Simulation summary

Crystal	Space group	Method	Result
CrNi6Zn3	P2_1/m, no. 11	r2SCAN	closest Ni–Zn contact distance 2.43 Å; first-neighbor distance r(Ni–Ni) 2.46 Å; closest Cr–Ni contact distance 2.48 Å
Ag3BiSb2S6	P-1, no. 2	r2SCAN	modulus of elasticity in shear 15.0 GPa; elastic modulus (E) 39.8 GPa; lateral contraction ratio ν 0.33; density ρ 5.75 g/cm³; bulk modulus under hydrostatic loading 38.6 GPa; AU 1.1
Ti6MnTe2	P-62m, no. 189	r2SCAN	Drude plasma energy ħΩ_p 2.23 eV; root-mean-square Fermi velocity 2.26 ×10⁵ m/s; bulk resistivity × electron mean free path 23.7 ×10⁻¹⁶ Ω m²; ωp,min 1.54 eV; maximum plasma energy ħω_p 3.19 eV; ρ0λ along the best axis 12.2 ×10⁻¹⁶ Ω m²
YRhF6	R-3, no. 148	HSE06	computed Eg (direct) 4.50 eV; computed SOC-corrected band gap 4.36 eV; computed direct band gap with SOC 4.43 eV